Simulation summary

formula & symmetry & system & functional & remark & result \\
\hline
Cd8S3Se5 & P3m1 & neutral Cd vacancy (site 5 of 8), 48-atom cell, from the pure elements & PET-OMat-S (machine-learned potential) & - & formation enthalpy 3.08 eV \\
FeSi & Pm-3m, #221 & Pt_Fe, 1/16 substitution & PBEsol & - & substitution energy 1.91 eV \\
Ba5Ca & - & film, in (10-10) orientation,, thickness ≈ 13 Å, indexed as {11-20} in the underlying hexagonal cell, Mg substituted for the outermost Ba & r2SCAN & - & calculated VBM–CBM gap 0.00 eV \\
TiTaZnC & R3m, #160 & (11-20) facet, 9.2 Å slab & HSE06 & - & electronic DOS in a window of about ±0.2 eV centered on the Fermi energy 0.372 states/eV per atom \\
half-Heusler TiPtGe & F-43m & Mg substituting for Ti, 1 in 8 & r2SCAN & - & substitution energy 1.72 eV \\
double perovskite Ca2FeSbO6 & - & Va_Ca^{0}, 40-atom host supercell & r2SCAN & not the ground state & net spin magnetic moment per cell 18 μB; largest atomic spin magnetic moment 4.016 μB \\
InAu3Sn & Pmmn, #59 & (100) facet, 5.5 Å slab & r2SCAN & - & average nearest-neighbor distance 2.764 Å; separation of the film's two opposite outermost atomic planes 4.086 Å; shortest interatomic distance d_min 2.718 Å \\
La4Ru4AlGa & C2, #5 & - & HSE06 & - & calculated VBM–CBM gap 0.00 eV \\
Ta4AlC3 MAX phase & - & Ge_C (site 1 of 2), with 16.7% germanium & LDA & - & electronic DOS in a window of about ±0.4 eV centered on the Fermi energy 0.430 states/eV per atom \\
Ta5Cr & C2/m, #12 & - & MACE-MPA-0 (machine-learned potential) & - & Hill-averaged shear modulus G_H 59.09 GPa; VRH Young's modulus 162.8 GPa; Poisson's ratio (Hill) 0.377; longitudinal sound velocity v_l (polycrystalline) 4.395 km/s; transverse acoustic velocity v_T in polycrystalline form 1.951 km/s; θ_D from the mean sound velocity 254.6 K \\
VMnFeCo & F-43m, #216 & Co_V^{0}, 32-atom cell, chemical potentials of the pure elements & PET-OMat-S (machine-learned potential) & - & formation enthalpy 0.35 eV \\
Cs2Mn3Te4 & Ibam, #72 & As_Te, 1/16 substitution & r2SCAN & not the ground state & net spin magnetic moment per cell 59 μB; largest atomic spin magnetic moment 4.575 μB \\
VNbO4 & Pbcn, #60 & (010) facet, 17.2 Å slab & HSE06 & doubtful: the cells may differ in a second way, such as a distortion that only some of them made, so their differences needn't come from the stated change & valence band maximum below the vacuum level 5.45 eV \\
Zr7CN6 & C2/m, #12 & Va_Zr^{0} (site 1 of 4), 42-atom host supercell & HSE06 & - & electronic DOS in a window of about ±0.4 eV centered on the Fermi energy 0.221 states/eV per atom \\
Ca2MoWO8 & P2/c, #13 & - & r2SCAN & - & lattice parameter a 5.248 Å; cell parameter along the b axis 11.38 Å; c 5.247 Å; crystallographic density D_x 5.173 g/cm^3; average nearest-neighbor distance 1.898 Å; conventional unit cell angle β 90.01 ° \\
ordered Ge0.125Si0.875 & C2/m, #12 & - & HSEsol & - & calculated VBM–CBM gap 0.00 eV \\
BaPtPdAl2 & Cmme & (110) surface, 4.5 Å film & HSE06 & doubtful & electronic DOS in a window of about ±0.2 eV centered on the Fermi energy 0.430 states/eV per atom \\
Ba2Ca2As2O & I4/mmm & Ge substituting for As, 1 in 10 & r2SCAN+D3(BJ)-ATM & - & substitution energy 2.57 eV \\
Rb3As2 & C2/c, #15 & Va_Rb^{0} (14-fold site), 30-site supercell, μ_As at the As-rich limit & PBEsol & - & formation enthalpy 0.34 eV \\
Ba2MgGa2As4 & C2/m, #12 & - & r2SCAN & - & heat of formation -0.89 eV per atom \\
TaMoS4 & R3m, #160 & Va_S^{0} (site 2 of 4), 24-atom cell, chemical potentials of the pure elements & rVV10 & - & formation enthalpy 2.90 eV \\
A15 V3Au & Pm-3n & Rh substituting for V, 1 in 24 & rMS-RPBEl & - & electronic DOS in a window of about ±0.4 eV centered on the Fermi energy 1.283 states/eV per atom \\
Sc3RuAl3Sn2 & P-62m, #189 & - & HSE06 & doubtful: it includes the strain energy of another functional's geometry & heat of formation -0.74 eV per atom \\
Cs2AuBr7 & I4/mmm, #139 & Br_i^{0}, 30-atom cell, chemical potentials of the pure elements & PBEsol & doubtful: the cell, or its vacuum, may be too small for this result & formation enthalpy 0.86 eV \\
TaAl6 & I4/mmm, #139 & - & MACE-MPA-0 (machine-learned potential) & - & stiffness matrix element C44 27.33 GPa; Poisson's ratio (Hill) 0.376; longitudinal sound velocity v_l (polycrystalline) 5.384 km/s; transverse acoustic velocity v_T in polycrystalline form 2.404 km/s; θ_D from the mean sound velocity 316.9 K \\
CoNiB & Fdd2, #43 & (010) facet, 6.9 Å slab & LDA & doubtful: it includes the strain energy of another functional's geometry & surface formation energy 2.80 J m-2 \\
ordered InP0.25As0.75 & Cm, #8 & (010) facet, 8.5 Å slab & PBEsol & - & surface formation energy 0.56 J m-2 \\
OsSi & Pm-3m, #221 & Va_Os^{0}, 32-atom host supercell & vdW-DF3-opt2 & - & electronic DOS in a window of about ±0.4 eV centered on the Fermi energy 0.270 states/eV per atom \\
Yb4Ni8Sn3Pb & P4/mmm, #123 & - & AM05 & doubtful: it includes the strain energy of another functional's geometry & heat of formation -0.22 eV per atom \\
ThNI & P4/nmm & sheet, 3 layers & rVV10 & - & calculated VBM–CBM gap 2.61 eV \\
LaCN2F & P2_1/m, #11 & - & r2SCAN & - & heat of formation -1.96 eV per atom \\
La3AgSnS7 & P6_3, #173 & As_S (site 3 of 3), 1/28 substitution & r2SCAN & - & net spin magnetic moment per cell 1 μB; largest atomic spin magnetic moment 0.359 μB \\